DFT results

* TaSiC2 (P3m1, No. 156), (0001) plane strained biaxially by +1%: PET-OMat-S (machine-learned potential) strain energy Es 3.089 meV per atom, average in-plane stress (tensile positive) 3.754 GPa